We ran r2SCAN+rVV10 on the reaction O-SiH3* + H2Se → O-SiH2(SeH)* + H2 (co-reactant's ligand exchange; following O-H* + SiH3(NiPr2) → O-SiH3* + HNiPr2; the grafted Si is bonded to one O of the surface) on hydroxylated α-cristobalite SiO₂(101) (single silanols, 4.9 OH/nm²) (simulation box cross-sectional area: 1.63 nm2) and found that its length of the new Si-Se bond in the product is 2.28 Å.